Relaxed structures from a DFT study of Rh(C2H4)2(acac) adsorbed on Rh(211) precovered with 5.6 CH3 per nm²

They can include metastable forms and reference structures, such as a clean host or a free molecule. Learned potentials proposed many of the starting structures, and made any amorphous part.

A slab (C19H45O2Rh121), relaxed in rev-vdW-DF2 with the first 60 atoms held:
187
Lattice="13.4753 0 0 -2.6951 13.2031 0 0 0 32.5" pbc="T T F"
Rh 6.738 0 6
Rh -0.27 1.32 6
Rh 6.199 2.641 6
Rh -0.808 3.961 6
Rh 5.66 5.281 6
Rh -1.347 6.601 6
Rh 5.121 7.922 6
Rh -1.887 9.242 6
Rh 4.582 10.562 6
Rh -2.426 11.883 6
Rh 2.156 0.44 6.778
Rh 8.624 1.76 6.778
Rh 1.617 3.081 6.778
Rh 8.085 4.401 6.778
Rh 1.078 5.721 6.778
Rh 7.546 7.042 6.778
Rh 0.539 8.362 6.778
Rh 7.007 9.682 6.778
Rh 0 11.002 6.778
Rh 6.468 12.323 6.778
Rh 11.05 0.88 7.556
Rh 4.043 2.2 7.556
Rh 10.511 3.521 7.556
Rh 3.504 4.841 7.556
Rh 9.972 6.161 7.556
Rh 2.965 7.482 7.556
Rh 9.433 8.802 7.556
Rh 2.426 10.122 7.556
Rh 8.894 11.443 7.556
Rh 1.887 12.763 7.556
Rh 0 0 8.334
Rh 6.468 1.32 8.334
Rh -0.539 2.641 8.334
Rh 5.929 3.961 8.334
Rh -1.078 5.281 8.334
Rh 5.39 6.601 8.334
Rh -1.617 7.922 8.334
Rh 4.851 9.242 8.334
Rh -2.156 10.562 8.334
Rh 4.312 11.883 8.334
Rh 8.894 0.44 9.112
Rh 1.887 1.76 9.112
Rh 8.355 3.081 9.112
Rh 1.347 4.401 9.112
Rh 7.816 5.721 9.112
Rh 0.808 7.042 9.112
Rh 7.277 8.362 9.112
Rh 0.27 9.682 9.112
Rh 6.738 11.002 9.112
Rh -0.269 12.323 9.112
Rh 4.312 0.88 9.89
Rh 10.78 2.2 9.89
Rh 3.773 3.521 9.89
Rh 10.241 4.841 9.89
Rh 3.234 6.161 9.89
Rh 9.702 7.482 9.89
Rh 2.695 8.802 9.89
Rh 9.163 10.122 9.89
Rh 2.156 11.443 9.89
Rh 8.624 12.763 9.89
Rh 6.185 2.641 10.648
Rh 11.576 9.244 10.649
Rh 13.193 1.316 10.652
Rh 12.651 3.959 10.652
Rh 5.648 5.279 10.652
Rh 12.119 6.598 10.653
Rh 5.108 7.917 10.653
Rh 4.566 10.559 10.653
Rh 11.038 11.881 10.651
Rh 4.033 13.199 10.653
Rh 2.133 0.434 11.418
Rh 8.596 1.754 11.407
Rh 1.587 3.079 11.418
Rh 8.063 4.404 11.418
Rh 1.052 5.704 11.419
Rh 7.523 7.037 11.417
Rh 0.511 8.357 11.407
Rh 6.976 9.679 11.418
Rh -0.022 11.008 11.422
Rh 6.442 12.303 11.418
Rh 11.047 0.875 12.188
Rh 4.045 2.202 12.182
Rh 10.523 3.524 12.177
Rh 3.485 4.839 12.231
Rh 9.98 6.16 12.188
Rh 2.963 7.479 12.189
Rh 9.435 8.803 12.183
Rh 2.436 10.13 12.176
Rh 8.873 11.438 12.229
Rh 1.894 12.763 12.19
Rh 6.467 1.323 13.029
Rh 12.929 2.641 13.016
Rh 5.936 3.962 13
Rh 12.378 5.28 13.038
Rh 5.397 6.599 13.012
Rh -1.619 7.927 13.027
Rh 4.842 9.241 13.018
Rh -2.148 10.566 13.004
Rh 4.292 11.88 13.039
Rh -2.69 13.201 13.006
Rh 8.851 0.427 13.688
Rh 1.856 1.756 13.685
Rh 8.362 3.072 13.703
Rh 0.763 7.031 13.685
Rh 7.246 8.352 13.687
Rh 0.271 9.681 13.704
Rh 1.306 4.383 13.816
Rh 7.785 5.709 13.812
Rh 6.696 10.983 13.815
Rh -0.316 12.325 13.837
Rh 3.777 3.527 14.448
Rh 3.208 6.161 14.448
Rh 9.163 10.124 14.446
Rh 8.608 12.76 14.446
Rh 4.256 0.917 14.451
Rh 10.726 2.147 14.452
Rh 10.189 4.831 14.455
Rh 9.643 7.515 14.452
Rh 2.628 8.754 14.455
Rh 2.088 11.431 14.456
C 0.834 4.238 15.844
H 6.099 5.49 15.809
C 7.198 5.455 15.795
C 6.216 10.823 15.839
H -2.056 12.197 15.827
C -0.956 12.219 15.827
H -0.061 3.606 15.922
H 5.304 10.213 15.907
C 4.51 2.151 16.141
C 11.278 1.061 16.176
H 7.55 4.483 16.174
H 0.621 5.244 16.236
C 3.002 7.649 16.2
C 9.862 8.741 16.152
H 6.03 11.83 16.242
H 4.241 3.254 16.32
H 3.113 6.515 16.346
H 9.595 9.847 16.32
H -0.557 11.296 16.274
H 5.578 2.086 16.397
H 1.669 3.785 16.401
C 10.858 5.103 16.385
H 11.667 5.847 16.401
H 7.622 6.273 16.394
H 10.925 8.668 16.425
H 7.036 10.338 16.39
C 2.772 11.686 16.381
H 3.571 12.441 16.397
H -0.594 13.099 16.378
H 8.677 13.132 16.352
H 12.228 1.491 16.528
H 3.898 8.09 16.662
H 10.433 1.339 16.83
H 11.225 4.139 16.767
H 2.092 7.877 16.781
H 3.154 10.725 16.755
H 3.879 1.613 16.868
H 9.21 8.211 16.867
H 9.993 5.447 16.973
H 1.904 12.014 16.975
H 6.087 7.599 17.43
H 4.883 5.752 17.53
C 6.348 7.957 18.43
C 4.733 5.41 18.555
H 6.072 8.994 18.638
H 7.922 6.489 18.746
H 6.757 4.663 18.773
H 3.694 5.216 18.839
C 7.375 7.34 19.161
C 5.785 4.801 19.253
H 7.903 7.893 19.943
Rh 5.503 6.777 19.978
H 5.577 4.126 20.088
O 5.691 8.444 21.142
O 4.124 5.963 21.244
C 5.041 8.647 22.229
H 5.11 10.785 22.214
C 3.695 6.53 22.312
H 1.732 5.696 22.443
C 4.102 7.779 22.809
C 5.348 9.961 22.902
C 2.646 5.743 23.055
H 6.427 10.019 23.112
H 2.993 4.709 23.195
H 3.636 8.11 23.735
H 4.789 10.095 23.835
H 2.4 6.186 24.027
